When RbHgGeSe₃ in C2/m is calculated with r2SCAN+rVV10, the mean Bader charge (Rb) is 0.82 e, the mean Bader charge (Hg) is 0.38 e, the mean Bader charge (Ge) is 0.77 e and the mean Bader charge (Se) is -0.66 e. We ran r2SCAN meta-GGA on Sc₂Ir in Fd3̄m and found that its unscreened plasma energy of free electrons is 1.40 eV, its lowest plasmon is 11.91 eV, its sunlight absorbed by an opaque piece is 43 %, its daylight through a 10 nm film is 18 % and its mean interband ε2 from 800 to 2500 nm is 40. We ran r2SCAN meta-GGA on ordered BaIn₀.₅Ga₃.₅ in P4̄m2 and found that its mean interband ε2 from 800 to 2500 nm is 30. When ZrTe4 in P4/mcc is calculated with r2SCAN+rVV10, the colour CIELAB (L*) is 71, the colour CIELAB (a*) is -2, the colour CIELAB (b*) is -3 and the colour CIELAB (C*) is 4. When Li₂Sr₃Mg₂Bi₄ in P3̄m1 is calculated with r2SCAN+rVV10, the electron density of states mass is 1.1 m_e, the effective density of conduction states at 300 K is 2.8e+19 per cm³, the distance to the next conduction band is 0.16 eV, the hole mass is 0.42 m_e, the hole density of states mass is 0.67 m_e and the effective density of valence states at 300 K is 1.4e+19 per cm³. We ran r2SCAN meta-GGA on VCuAu₂ in P4/mmm and found that its formation energy is -0.11 eV per atom. We ran r2SCAN+rVV10 on LaSe₂Br₂ in P1̄ and found that its calculated least direct gap is 1.06 eV. When TaNb₅W₆ in Immm is calculated with r2SCAN meta-GGA, the colour CIELAB (L*) is 78, the colour CIELAB (a*) is 3, the colour CIELAB (b*) is 0.00 and the colour CIELAB (C*) is 3. We ran GW (G0W0 from r2SCAN) on ordered Ga₀.₅Al₀.₅Sb in P4̄m2 and found that its calculated least direct gap is 1.43 eV, its quasiparticle weight at valence top is 0.77, its quasiparticle weight at conduction bottom is 0.78, its calculated band gap with spin-orbit coupling is 1.05 eV and its calculated least direct gap with spin-orbit coupling is 1.22 eV. We ran r2SCAN+U on BaMoF₆ in P1̄ and found that its effective density of valence states at 300 K is 1.8e+21 per cm³, its distance to the next valence band of its spin is 0.00 eV and its distance to the valence top of the other spin is 2.62 eV. We ran r2SCAN meta-GGA on VPd9Bi2 in P4/mmm and found that its electrons per atom (filled shells, Bi 6p) is 3.0 and its band centre from the Fermi level (filled shells, Bi 6p) is -4.68 eV. When MnCo₂Zn in Imm2 is calculated with r2SCAN meta-GGA, the permittivity at 633 nm (ε1) is -0.80 and the permittivity at 633 nm (ε2) is 16.